Simulation summary

| Crystal | Space group | System | Theory | Nearest-neighbor Li-O distance (charge state +1) [Å] | Nearest-neighbor Li-O distance (charge state 0) [Å] |
|---|---|---|---|---|---|
| monoclinic HfO2 | P2_1/c | Li interstitial | HSE06 hybrid DFT | 1.83 | 1.83 |